According to r2SCAN+D3(BJ), substitutional bismuth on the tellurium site in monoclinic SbTeBr [C2/m, no. 12] (1/12 substitution) has a lattice constant a of 15.01 Å, a lattice parameter b of 4.170 Å, a c lattice constant of 7.215 Å, a mean dopant–neighbour distance over the 3 closest atoms of 2.992 Å and a volume change per atom of -0.275 %.

At the DFT (PBEsol) level, cubic In2Ti6O [Fm-3m, no. 225] shows a lowest zone-center optical phonon frequency (negative if imaginary) of 108.6 cm⁻¹.

According to HSE06+D3(BJ), an isolated sheet of monoclinic Nb2TaHfS8 [C2/m, no. 12] (2 ML) has a N(E) within ~0.2 eV of E_F of 0.267 states/eV per atom.

According to r2SCAN meta-GGA, K substituting for Cs (next to 1 Cl and 5 I) in Cs4ClI3 [Cmmm] (1 in 16) has a lattice constant a of 10.70 Å, a lattice parameter b of 15.15 Å, a c lattice constant of 5.329 Å, a mean dopant–neighbour distance over the 6 closest atoms of 3.603 Å and a volume change per atom of -1.677 %.

According to DFT (PBEsol), tetragonal Al2TeSe4 [I4/m, no. 87] has a hole eff. mass (directional harmonic avg.) of 0.870 m0, a Hill-averaged shear modulus G_H of 22.00 GPa, a VRH Young's modulus of 50.59 GPa, a second-order elastic constant C11 of 51.63 GPa, a second-order elastic constant C12 of -4.24 GPa and a second-order elastic constant C13 of 12.31 GPa.

According to PBEsol+D3(BJ), Al2Ga2TeSeS2 [Cm] (remark: doubtful: it includes the strain energy of another functional's geometry) has an energy of mixing ΔE_mix (reference states: Ga4TeSeS2 and Al4TeSeS2, both in space group Cm) of -10.50 meV/atom.

At the SOGGA level, a neutral scandium-site vacancy (15-fold site) in monoclinic Zn7Pd2Sc3 [C2/m, no. 12] (36-atom host supercell) shows a N(E) within ~0.4 eV of E_F of 0.663 states/eV per atom.

At the r2SCAN meta-GGA level, the monoclinic AlAu6Pd2 (1 1 0) surface [C2/m, no. 12] (5.8 Å thick film) shows a vacuum work function of 4.75 eV.

At the r2SCAN meta-GGA level, the (010) surface of MgLa2RhO6 [P21/c] (5.6 Å film) shows a surface energy of 1.41 J m-2.

At the HSE12s level, the (110) surface of V2CoPd [P4/mmm] (7.4 Å film) shows a calculated band gap of 0.00 eV.

At the HSE06 hybrid DFT level, an isolated sheet of monoclinic tungsten difluoride dioxide [Cc, no. 9] (1L) shows an IP of 10.06 eV.

At the HSE06 hybrid DFT level, SrLaCo [Cmcm] (remark: doubtful: it includes the strain energy of another functional's geometry) shows an E_form of 0.26 eV atom⁻¹.

At the HSE06 hybrid DFT level, the (11-20) surface of Zr4GeC2S [P-6m2] (6.7 Å film) shows a N(E) within ~0.2 eV of E_F of 0.428 states/eV per atom.

At the WC level, substitutional cobalt on the lithium site in trigonal lithium iodate [P3, no. 143] (1/6 substitution) (remark: doubtful: it includes the strain energy of another functional's geometry) shows a substitution energy of 3.88 eV.

According to DFT (PBEsol), the (110) surface of RhPt [I41/amd] (5.4 Å film) has a N(E) within ~0.2 eV of E_F of 2.055 states/eV per atom.

At the DFT (PBEsol) level, a neutral Ba vacancy in Ba2ScBiO6 [R-3] (30-atom cell) (remark: doubtful: the moment doesn't fit the electron count, so bands are partly filled on this k-mesh) shows a M_tot per cell of 1.363 Bohr magnetons and a highest spin moment of any atom of 0.228 Bohr magnetons.

According to HSE06 hybrid DFT, rhombohedral Ga3InSr2O8 [R-3m, no. 166] has a θ_D from elastic constants of 346.6 K.

According to r2SCAN meta-GGA, a neutral platinum-on-zirconium antisite in tetragonal CuPt6Zr [P4/mmm, no. 123] (32-atom host supercell) has a N(E) within ~0.4 eV of E_F of 0.839 states/eV per atom.

At the r2SCAN+D3(BJ)-ATM level, an isolated sheet of trigonal AlPSiS [P3m1, no. 156] (1L) (remark: doubtful) shows an IP of 6.49 eV.

At the HSE06 hybrid DFT level, monoclinic In2Ba3As4 [C2/m, no. 12] shows a calculated band gap of 0.58 eV.

According to PET-OMAD-S (machine-learned potential), monoclinic Ga2InAg3Se6 [C2/m, no. 12] has an E_form of -0.30 eV atom⁻¹.

At the r2SCAN+SOC level, monoclinic W5Ta2 [C2/m, no. 12] shows a N(E) within ~0.4 eV of E_F of 0.402 states/eV per atom.

According to DFT (PBEsol), substitutional hafnium on the titanium site (6-fold site) in orthorhombic Nb3Ti3Si4 [Amm2, no. 38] (1/9 substitution) has a substitution energy of 0.08 eV.

At the PET-OMat-S (machine-learned potential) level, orthorhombic Hf4Zr2SeS [Amm2, no. 38] shows a volume of 19.8 Å3/atom.